At the r2SCAN level, a Zn atom (bonded to 4 O; 3.28 Å from the defect) at an O vacancy with one H 2.3 Å away (charge -1; as H on metal; the missing O was bonded to 2 Ga and 1 Zn; the metals nearest to the vacant site are Ga at 1.6 Å, Ga at 1.8 Å, Zn at 2.5 Å, Zn at 2.9 Å and Zn at 3.3 Å) in amorphous Ga-Zn oxide (Ga:Zn = 1:5) (remark: not checked against measurements; a learned potential made the glass; metals trap two of the electrons, and in HSE06 such forms are almost never as stable as charge +1; without the cell's charged background, about 0.2 eV higher per unit of positive charge; with the core hole its sign may differ) shows a Zn 1s XPS binding energy shift (initial-state approximation) referenced to the mean of all Zn sites in the defect-free film of -0.31 eV and a Zn 1s binding energy shift in the initial-state approximation, relative to the same atom without the defect of -0.05 eV.
At the r2SCAN level, a Zn atom (bonded to 4 O; 2.48 Å from the defect) at interstitial H (charge +1; as a hydroxyl; nearest metals Zn at 2.5 Å, Ga at 2.5 Å, Zn at 2.6 Å, Zn at 2.9 Å and Zn at 3.1 Å) in amorphous Ga-Zn mixed oxide with a molar Ga-to-Zn ratio of 1:2 (remark: not checked against measurements; a learned potential made the glass; without the cell's charged background, about 0.2 eV higher per unit of positive charge; with the core hole its sign may differ) shows a Zn 1s XPS binding energy shift (initial-state approximation) referenced to the mean of all Zn sites in the defect-free film of 0.00 eV and a Zn 1s binding energy shift in the initial-state approximation, relative to the same atom without the defect of 0.65 eV.
At the r2SCAN level, a Zn atom (neighbours O at 1.98, 1.98 and 1.99 Å; H at 1.67 Å; nearest metal Zn at 3.15 Å; 1.67 Å from the defect) at an O vacancy with one H 2.4 Å away (charge -1; as H on metal; the missing O was bonded to 1 In, 1 Ga and 2 Zn; the metals nearest to the vacant site are In at 1.7 Å, In at 1.9 Å, Ga at 2.5 Å, In at 2.5 Å and In at 3.4 Å) in amorphous In-Ga-Zn-O (In:Ga:Zn = 3:2:1) (remark: not checked against measurements; a learned potential made the glass; it may ionize in a larger cell; metals trap two of the electrons, and in HSE06 such forms are almost never as stable as charge +1; without the cell's charged background, about 0.2 eV higher per unit of positive charge; with the core hole its sign may differ) shows a Zn 1s XPS binding energy shift (initial-state approximation) referenced to the mean of all Zn sites in the defect-free film of 0.38 eV and a Zn 1s binding energy shift in the initial-state approximation, relative to the same atom without the defect of 0.25 eV.
According to r2SCAN, a Zn atom (bonded to 4 O; to 5 O without the defect; 2.70 Å from the defect) at interstitial H (charge -1; as a hydroxyl; nearest metals Zn at 2.3 Å, Zn at 2.7 Å, Zn at 2.7 Å, Ga at 2.8 Å and In at 2.8 Å) in amorphous In-Ga-Zn-O (In:Ga:Zn = 1:1:4) (remark: not checked against measurements; a learned potential made the glass; metals trap two of the electrons, and in HSE06 such forms are almost never as stable as charge +1; includes a lasting rearrangement of the glass; without the cell's charged background, about 0.2 eV higher per unit of positive charge; with the core hole its sign may differ) has a Zn 1s XPS binding energy shift (initial-state approximation) referenced to the mean of all Zn sites in the defect-free film of 0.42 eV and a Zn 1s binding energy shift in the initial-state approximation, relative to the same atom without the defect of 0.65 eV.
At the r2SCAN level, a Zn atom (bonded to 4 O; 2.46 Å from the defect) at an O vacancy holding two H (charge +2; as one H on metal and a hydroxyl; the missing O was bonded to 3 In and 1 Zn; nearest metals In at 2.1 Å, In at 2.3 Å, Zn at 2.3 Å, In at 2.6 Å and Ga at 3.3 Å) in amorphous In-Ga-Zn oxide (In:Ga:Zn = 4:1:1) (remark: not checked against measurements; a learned potential made the glass; without the cell's charged background, about 0.2 eV higher per unit of positive charge; with the core hole its sign may differ) shows a Zn 1s XPS binding energy shift (initial-state approximation) referenced to the mean of all Zn sites in the defect-free film of 0.27 eV and a Zn 1s binding energy shift in the initial-state approximation, relative to the same atom without the defect of 0.47 eV.
At the r2SCAN level, a Zn atom (bonded to 4 O; 3.52 Å from the defect) at an O vacancy (charge 0; the missing O was bonded to 1 In and 2 Zn; nearest metals Zn at 1.4 Å, Zn at 1.7 Å, In at 1.9 Å, Zn at 3.4 Å and Zn at 3.5 Å) in amorphous In-Zn mixed oxide with a molar In-to-Zn ratio of 1:1 (remark: not checked against measurements; a learned potential made the glass; with the core hole its sign may differ) shows a Zn 1s XPS binding energy shift (initial-state approximation) referenced to the mean of all Zn sites in the defect-free film of -0.05 eV and a Zn 1s binding energy shift in the initial-state approximation, relative to the same atom without the defect of -0.02 eV.
According to r2SCAN, a Zn atom (bonded to 4 O; 3.72 Å from the defect) at an O vacancy with two H 4.3 Å away (charge 0; as two H on metals; the missing O was bonded to 4 In; the metals nearest to the vacant site are In at 2.2 Å, In at 2.7 Å, In at 2.7 Å, In at 2.9 Å and Zn at 3.0 Å) in amorphous In-Zn mixed oxide with a molar In-to-Zn ratio of 1:2 (remark: not checked against measurements; a learned potential made the glass; includes a lasting rearrangement of the glass; with the core hole its sign may differ) has a Zn 1s XPS binding energy shift (initial-state approximation) referenced to the mean of all Zn sites in the defect-free film of -0.60 eV and a Zn 1s binding energy shift in the initial-state approximation, relative to the same atom without the defect of -0.31 eV.
At the r2SCAN level, a Zn atom (bonded to 3 O; to 4 O without the defect; 3.25 Å from the defect) at interstitial H (charge -1; as a hydroxyl; nearest metals In at 2.2 Å, In at 2.5 Å, Zn at 2.5 Å, In at 2.9 Å and Zn at 3.2 Å) in amorphous In-Zn mixed oxide with a molar In-to-Zn ratio of 2:1 (remark: not checked against measurements; a learned potential made the glass; it may ionize in a larger cell; metals trap two of the electrons, and in HSE06 such forms are almost never as stable as charge +1; without the cell's charged background, about 0.2 eV higher per unit of positive charge; with the core hole its sign may differ) shows a Zn 1s XPS binding energy shift (initial-state approximation) referenced to the mean of all Zn sites in the defect-free film of 0.91 eV and a Zn 1s binding energy shift in the initial-state approximation, relative to the same atom without the defect of 0.80 eV.
At the r2SCAN level, a Zn atom (bonded to 4 O; 3.99 Å from the defect) (the higher in shift of 2 such) at interstitial H (charge -1; as H on metal; nearest metals Ga at 1.6 Å, In at 2.2 Å, Zn at 2.6 Å, Zn at 2.7 Å and Ga at 3.6 Å) in amorphous In-Ga-Zn-O (In:Ga:Zn = 1:1:2) (remark: not checked against measurements; a learned potential made the glass; usually not the lowest form at this charge; includes a lasting rearrangement of the glass; without the cell's charged background, about 0.2 eV higher per unit of positive charge; with the core hole its sign may differ) shows a Zn 1s XPS binding energy shift (initial-state approximation) referenced to the mean of all Zn sites in the defect-free film of 0.26 eV and a Zn 1s binding energy shift in the initial-state approximation, relative to the same atom without the defect of -0.12 eV.
At the r2SCAN level, a Zn atom (bonded to 5 O; 3.00 Å from the defect) at interstitial H (charge +1; as a hydroxyl; nearest metals Ga at 2.4 Å, Ga at 2.4 Å, Ga at 2.8 Å, Zn at 3.0 Å and Ga at 3.1 Å) in amorphous In-Ga-Zn oxide (In:Ga:Zn = 1:4:1) (remark: not checked against measurements; a learned potential made the glass; without the cell's charged background, about 0.2 eV higher per unit of positive charge; with the core hole its sign may differ) shows a Zn 1s XPS binding energy shift (initial-state approximation) referenced to the mean of all Zn sites in the defect-free film of -0.08 eV and a Zn 1s binding energy shift in the initial-state approximation, relative to the same atom without the defect of 0.03 eV.
At the r2SCAN level, a Zn atom (bonded to 4 O; 3.74 Å from the defect) at an O vacancy with one H 2.3 Å away (charge +1; as H on metal; the missing O was bonded to 1 In, 1 Ga and 1 Zn; the metals nearest to the vacant site are In at 2.1 Å, Zn at 2.4 Å, Ga at 3.3 Å, In at 3.5 Å and Zn at 3.7 Å) in amorphous InGaZnO<sub>4</sub> with a low mass density of 5.24 g cm⁻³ (remark: not checked against measurements; a learned potential made the glass; includes a lasting rearrangement of the glass; without the cell's charged background, about 0.2 eV higher per unit of positive charge; with the core hole its sign may differ) shows a Zn 1s XPS binding energy shift (initial-state approximation) referenced to the mean of all Zn sites in the defect-free film of 0.09 eV and a Zn 1s binding energy shift in the initial-state approximation, relative to the same atom without the defect of -0.31 eV.
At the r2SCAN level, a Zn atom (bonded to 4 O; 2.12 Å from the defect) at an O vacancy (charge +2; the missing O was bonded to 4 Zn; nearest metals Zn at 1.9 Å, Zn at 2.0 Å, Zn at 2.1 Å, Zn at 2.9 Å and Zn at 3.3 Å) in amorphous In-Zn mixed oxide with a molar In-to-Zn ratio of 1:5 (remark: not checked against measurements; a learned potential made the glass; without the cell's charged background, about 0.2 eV higher per unit of positive charge; with the core hole its sign may differ) shows a Zn 1s XPS binding energy shift (initial-state approximation) referenced to the mean of all Zn sites in the defect-free film of -0.12 eV and a Zn 1s binding energy shift in the initial-state approximation, relative to the same atom without the defect of -0.27 eV.